{"compound": "clean TiN(100)", "system": "reaction [C6H6N]* + Mo(CO)6 → [C6H6N]Mo(CO)5* + CO at a full inhibitor layer of aniline (bound by aniline → C6H6N* + ½ H2; 4.5 per nm²), less one molecule per cell,, A = 1.78 nm², P = 10 Pa", "method": "transition-state theory on optB88-vdW//r2SCAN+rVV10", "remark": "not checked against measurements; with estimated vibrations", "lg(k_rev/s⁻¹), T = 250 °C": 8.5, "decadic logarithm of the reaction probability per incident molecule at 250 °C": -14.8}